Computed values

Q: What does PET-MAD-S 1.6 (machine-learned potential) give for AgCu2Pt [Ama2] (remark: without LO-TO splitting)?
A: The ω_max(Γ) is 220 cm^-1.

Q: What does r2SCAN give for the Mo-Pt-Al compound MoPt3Al2 [P4/mmm, no. 123] (lattice fixed to that of MoRu3Al2) (remark: without LO-TO splitting)?
A: The ω_max(Γ) is 372 cm^-1.

Task: estimate the r2SCAN result for the barium strontium magnesium arsenide BaSrMgAs2 [Cmc2_1, no. 36] (at 1.5 gigapascals) (remark: without LO-TO splitting).
Answer: ω_max(Γ) 281 cm^-1

Q: What does HSE06 give for the scandium zirconium nitride ScZrN [P-6m2, no. 187] (-0.75% (11-20) biaxial strain) (remark: without LO-TO splitting)?
A: The ω_max(Γ) is 577 cm^-1.